DFT results

Calculations on ZrTiGe2O8 (space group I-4) with optB88-vdW (remark: doubtful) yield a reciprocal of the direction-averaged inverse hole effective mass of 1.585 mₑ.
Calculations on C12H14N4O6Hg (space group P-1) with rev-vdW-DF2 (remark: doubtful: it includes the strain energy of another functional's geometry) yield an E_f of -0.36 eV/atom.
Calculations on RhGe (space group P63mc) with r2SCAN+rVV10 yield a mean density of states in a window of roughly ±0.2 eV centred on E_F of 0.469 states/eV per atom and a Fermi velocity averaged over the Fermi surface of 6.801 10⁵ m/s.
With PBEsol, we obtain for GaB₂NSb₂ (space group P3m1) a bulk modulus B_0 of 103 GPa.